- TiMoS2Se2 (P3m1), As substituting for Se (next to 3 Ti), 1 in 8: rev-vdW-DF2 substitutional energy 1.57 eV